Computed values

Crystal & Symmetry & Method & Result \\
\hline
Ti6Cd2Cu & Fmmm & r2SCAN & lattice constant a 3.975 Å; lattice constant b 11.95 Å; lattice constant c 13.01 Å; density 6.190 g/cm³; mean distance to the nearest neighbour 2.777 Å; shortest distance from Cu to its first shell of neighbours 2.746 Å \\
InAu2Sb & Pm & r2SCAN & lattice constant a 4.145 Å; lattice constant b 3.954 Å; lattice constant c 5.560 Å; density 11.81 g/cm³; mean distance to the nearest neighbour 2.798 Å; β of the conventional cell 103.4 ° \\